DFT (PBEsol) gives GdB2 (P6/mmm) a density of states within about 0.2 eV of the Fermi level of 0.494 states/eV per atom, a mean Fermi velocity of 4.658 10⁵ m/s, a spin polarisation near the Fermi level of -26.08 % and a largest spin moment on one atom of 7.015 μB.